Task: estimate the DFT (PBEsol) result for monoclinic Cu2AgZn (Pm).
Answer: mass per unit volume 9.409 g cm⁻³, average nearest-neighbour interatomic distance 2.585 Å, cell length a 2.717 Å, b 4.305 Å, cell parameter along the c axis 4.531 Å and lattice angle β of the conventional cell 90.40 deg

Q: What does DFT (r2SCAN) give for cubic ScZrRuPt (F-43m) (biaxial ε_∥ = -1%, (001) plane)?
A: The mass per unit volume is 10.24 g cm⁻³, the average nearest-neighbour interatomic distance is 2.835 Å, the distance from ruthenium to the closest atom in its first coordination shell is 2.835 Å, the longest Ru–neighbour distance in the first coordination sphere is 2.835 Å and the lattice strain perpendicular to the (001) planes is 2.312 %.